Computed values

Crystal  System  Functional  Remark  Result
single Hf adatom at an A step (with a square microfacet) of Pd(111)  -  RPBE  the adatom is metastable, as it's lower once it enters or rearranges the surface; the slab's magnetism may be an artefact  E_step − E_terrace (adatom at the lower step edge) -1.300 eV
one F atom replacing one O atom in amorphous In-Ga-Zn oxide (In:Ga:Zn atomic ratio 1:3:2)  at the oxygen position bound to gallium at 1.86, 1.87 and 2.19 Å and to indium at 2.30 Å before defect formation  DFT (r2SCAN)  a learned potential made the glass; not checked against measurements; one site in one model  Fermi level, counted upwards from the conduction band minimum, at which the ion takes two electrons and parts into a neutral O vacancy and a distant ion (charge +1) 0.35 eV
bare Ta(110)  Cl atom (bonded to 3 Ta of the surface; one of 3 alike) of reacted SiCl4 (split into ClSi (on Ta) and 3 × Cl (on Ta)), coverage 0.81 per nm²  RPBE ΔSCF on r2SCAN+rVV10 geometries  not checked against measurements; other products may be lower  BE(Cl 2p3/2) + Φ(adsorbate-free surface) − BE(Cl 2p3/2, Cl bonded to Si in SiCl₄ gas) -2.27 eV
non-polar orthorhombic (Pbcn) ZrO2 with Se on 6.25% of the anion sites  fully relaxed Zr₃₂O₆₀Se₄ supercell  HSE06 on r2SCAN+rVV10 geometries  not checked against measurements  ΔE relative to the polar Pca2_1 phase -2.4 meV per formula unit
Zr monomer on bare TiC(100)  -  r2SCAN+rVV10  -  d_min(adatom–C) at the lowest-energy adsorption site 2.18 angstrom; Δz from the clean surface's topmost atom, at the most stable binding site 1.88 angstrom; Bader charge at the most stable site 1.12 e; abs(ms) of the adatom from Hirshfeld partitioning, lowest-energy adsorption site 1.14 μ_B
reaction Cu(acac)* → Cu(CH3C(O)CHC(CH2)O)* + H* on Al/Cu-terminated θ-CuAl2(101)  acac: acetylacetonate  harmonic transition-state theory on RPBE//rev-vdW-DF2  a lower minimum than the products' lies just after the saddle  common logarithm of the rate constant of the back reaction in s⁻¹ per site, at 300 °C and unit coverages 4.9
diamond (C)  (Al(C)–O(C)) defect complex, charge 0, spin 1/2, about Cs symmetry, nucleus: C with 4 C at 1.48 to 1.55 Å, 1.48 Å from the atom with the most spin, mean of 2 alike  DD-PBE0 on HSE06 geometries  -  isotropic HFCC for ¹³C -25.0 MHz; dipolar part of the ¹³C hyperfine interaction, (A∥ − A_iso)/2 1.42 MHz; ∫(ρ↑ − ρ↓) dV over the atom's Voronoi cell 0.002 electrons
amorphous oxide of In and Ga in the atomic ratio 3:1  O atom (bonded to 4 In; 2.98 Å from the defect) at interstitial H (charge -1; as a hydroxyl; nearest metals In at 2.6 Å, In at 2.6 Å, In at 2.7 Å, In at 2.7 Å and In at 3.1 Å)  DFT (r2SCAN)  not checked against measurements; a learned potential made the glass; metals trap two of the electrons, and in HSE06 such forms are almost never as stable as charge +1; includes a lasting rearrangement of the glass; without the cell's charged background, about 0.2 eV higher per unit of positive charge; with the core hole its sign may differ  initial-state contribution to the O 1s binding energy shift from the average over O atoms in the defect-free film 0.35 eV; initial-state ΔBE(O 1s) vs. the same atom without the defect 0.06 eV
S adsorbed on clean Si(100)-p(2×2) with tilted dimers, 13.5 atoms/nm²  reaction 1/2 S2(g) → S(surface), lateral cell area of 1.18 nm²  HSE06//r2SCAN+rVV10  r2SCAN+rVV10 missed its lab check on metals; a rebuilt layer, which a real surface needn't reach  average reaction energy from zero to this coverage -2.09 eV; interval-averaged reaction energy (coverage from 10.2/nm² to the current coverage) -1.98 eV
gaseous Ga(OEt)3  name: triethoxogallium  G0W0@ωB97X-D3(BJ)//ωB97X-D3(BJ)  not checked against measurements  EB of occupied level 14 (numbered from the HOMO, degenerate levels grouped) 23.8 eV; EB of occupied level 15 (numbered from the HOMO, degenerate levels grouped) 23.9 eV; EB of occupied level 16 (numbered from the HOMO, degenerate levels grouped) 26.4 eV; EB of occupied level 17 (numbered from the HOMO, degenerate levels grouped) 26.6 eV; EB of occupied level 18 (numbered from the HOMO, degenerate levels grouped) 30.5 eV
S on O's site near the interface of amorphous HfO2 on monolayer MoS2  1.4 Å into the amorphous HfO2 from interface 2, at a site bonded to 3 Hf  HSE06+D3(BJ)  one site in one model; a metastable level; a nearby site is lower; a lower state of another sort isn't counted; includes a wider rearrangement of the stack; this method missed its lab check  Et − EV (+3/+2, ML MoS₂) 0.30 eV; adiabatic (+3/+2) trap level below the monolayer MoS₂ conduction band 1.82 eV; thermodynamic charge-state transition energy (+3/+2) measured from the valence band top of amorphous HfO₂ 1.20 eV; (+3/+2) charge transition level below the CBM of amorphous HfO₂ 4.35 eV
4H-SiC  (C(Si)–Ti(Si)) defect complex, lowest-energy structure taken separately for each charge  DFT (r2SCAN)  not checked against measurements  Ω_rel at q = 0 -4.7 Å³; slope of the defect formation energy versus biaxial strain in the (001) plane (tensile positive) for charge state 0 73 meV/%; strain derivative of the defect formation energy for uniaxial stress along [100] (tensile strain positive), charge state 0, minimum over defect orientations 0 meV/%; maximum ∂E_form/∂ε over orientations, uniaxial tension along [100] with lateral relaxation, charge state 0 46 meV/%